Calculated properties

α-cristobalite SiO2(101) with 4.9 single silanols per nm², cell's unreacted O-H bonds (5, held in place) around the step O-H* + Si(nPr)Cl3 → O-Si(nPr)Cl2* + HCl, 1.6 nm² cell | PBEsol Born charges (remark: not checked against measurements; rough, from few k-points) | total infrared stretching intensity before the reaction step, polarised perpendicular to the surface 34 km/mol